First-principles data

Q: What does r2SCAN+rVV10 give for RuCsO3 (space group P-6m2, No. 187)?
A: The net magnetic moment μ is 0.00 μ_B/atom.